Simulation summary

Within PBEsol+DMFT, Co2 Ni1 Ru5 in R$\bar{3}$m, #166 is found to have a calculated band gap of 0.00 eV.
Co1 Os3 V4 in P4/mmm, #123 was studied in PBEsol, where its net magnetic moment equals 0.20 μB/atom.
inverse perovskite lithium barium hydride was studied in PBEsol+D3(BJ), where its formation energy equals -0.66 eV/atom.
Within PBEsol, Al1 Au6 in R$\bar{3}$, #148 (under 10 GPa pressure) is found to have a calculated band gap of 0.00 eV.
Ca2 La1 Nb1 O6 in C2/m, #12 was studied in HSE06, where its density equals 4.762 g/cm³, its mean distance to the nearest neighbour equals 2.097 Å, its lattice constant a equals 9.944 Å, its lattice constant b equals 5.895 Å, its lattice constant c equals 5.786 Å and its β of the conventional cell equals 123.0 °.
Within HSE06, Au1 Li1 O4 Sr2 in P4/mmm, #123 (under biaxial strain of -2% in the (001) plane) is found to have a mean electron effective mass of 0.35 m_e.
copper(III) fluoride (CuF$_3$) in C2/m, #12 was studied in PBEsol+D3(BJ), where its largest spin moment on one atom equals 1.069 μB.
Cr3 Fe1 in Cmcm, #63 was studied in MVS (remark: doubtful: the cells may be in different spin or electronic states, so their differences needn't come from the stated change), where its density of states within about 0.2 eV of the Fermi level equals 0.987 states/eV per atom.
Fe1 I1 O6 Rb1 in P312, #149 was studied in HSE06, where its lattice constant c equals 6.423 Å, its density equals 4.340 g/cm³, its mean distance to the nearest neighbour equals 1.988 Å, its shortest distance from Fe to its first shell of neighbours equals 1.881 Å and its longest distance from Fe to its first shell of neighbours equals 1.881 Å.
C4 Si1 Ta2 V1 in P3m1, #156 was studied in r²SCAN, where its volume equals 12.6 Å³/atom.
C2 Cr2 Mo1 Ta1 in Pm, #6 was studied in SevenNet-l3i5 (machine-learned potential) (remark: without LO-TO splitting), where its highest zone-center phonon frequency equals 703 cm-1.
Co3 Mo2 in R$\bar{3}$m, #166 (in the unit cell of Fe$_2$Co$_3$) was studied in r²SCAN, where its net magnetic moment equals 1.05 μB/atom.